Computed values

1. CsBaBi2Nb3O12 (R32, #155): r2SCAN average surface energy of the equilibrium crystal shape 0.33 J/m², percentage area of the main crystallographic form in the equilibrium habit 53 %, flatness of the crystal's equilibrium form 2.69, particle elongation (Gibbs–Wulff construction) 1, Wadell sphericity of the Wulff polyhedron 0.78, energy of formation of a 5 nm nanocrystal -2.413 eV per atom
2. La4BiSe3 (Pmmm, #47): r2SCAN+rVV10 formation energy from the elements -2.00 eV per atom
3. BiAu3O6 (R3m, #160): r2SCAN average volume per atom 16.4 Å³/atom
4. NbW2S5Cl (R3m, #160): HSE06+D3 formation energy from the elements -1.06 eV per atom
5. Mg2Cr8Ir4Pd9Ag (Pm, #6): r2SCAN K0 158 GPa
6. HfO2 (Pbca, #61), ion: Cu, by: interstitial, directions: 1: a search for hops corrected in HSE06 (with a learned potential, which alone relaxed some or all structures) HSE06 migration barrier of interstitial Cu along the lowest-energy path 1.94 eV
7. Li2PdZn (F-43m), (111) surface, sites: 1: RPA, on RPBE's structures RPA adsorption energy of H -0.19 eV
8. BeWO4 (F-43m, #216): G₀W₀@r2SCAN, before the exciton calculated G₀W₀ quasiparticle gap (excitonic effects neglected) 7.96 eV